PET-OMAD-S (machine-learned potential) gives monoclinic Hf5Nb3N8 (P2/m, no. 10) ([100] axis strained uniaxially by -1.5%) an atomic volume of 11.0 Å3/atom.
MACE-MPA-0 (machine-learned potential) predicts that cubic FeNiO2 (Fd-3m, no. 227) (remark: not the ground state) has an atomic volume of 10.2 Å3/atom.